At the r2SCAN level, Ag2CdSnSe2Te2 (Ama2) shows a cell volume per atom of 31.2 Å³ per atom.